Simulation summary

[r2SCAN meta-GGA] (0 1 1) orthorhombic RbAu3Ga2 surface [Pnma]: workfunction = 3.26 eV
[r2SCAN meta-GGA] (0 0 1) orthorhombic Gd2Co2Zn surface [Immm]: workfunction = 2.43 eV
[r2SCAN meta-GGA] Mo4Ru [R-3m], (11-26) surface: workfunction = 4.04 eV
[r²SCAN+rVV10] (1 5 1) orthorhombic TaNbB surface [Cmcm]: workfunction = 3.82 eV
[r2SCAN meta-GGA] (1 0 0) monoclinic Sc2PtGe surface [P21/m]: workfunction = 3.41 eV
[r2SCAN meta-GGA] (1 1 1) monoclinic YCuSi2 surface [C2/m]: workfunction = 3.82 eV
[r2SCAN meta-GGA] (20-21) hexagonal LaPd5 surface [P6/mmm]: workfunction = 4.07 eV
[r2SCAN meta-GGA] (1 0 0) cubic CuNi2O4 surface [Fd-3m]: workfunction = 5.35 eV
[r2SCAN meta-GGA] (10-17) rhombohedral Th2C surface [R-3m]: workfunction = 2.81 eV
[r2SCAN meta-GGA] (1 0 0) tetragonal Ba3Nb2S7 surface [I4/mmm]: workfunction = 3.79 eV
[r2SCAN meta-GGA] (1 0 1) orthorhombic Sr2Pd5Sb3 surface [Ibam]: workfunction = 4.03 eV
[DFT (PBEsol)] (1 1 2) tetragonal YCo2B2C surface [I4/mmm], spin polarization neglected: workfunction = 4.27 eV